First-principles data

Q: What does PBE give for a (001) film of WSi2 (about 8 Å thick)?
A: The electronic density of states near the Fermi level (within about 0.2 eV) is 0.597 states/eV per atom.

Q: What does LDA give for the B2 CoFe(110) surface (Pm-3m) (film thickness 5.9 Å)?
A: The electronic density of states near the Fermi level (within about 0.2 eV) is 0.767 states/eV per atom and the maximum atom-resolved spin moment is 2.865 μ_B.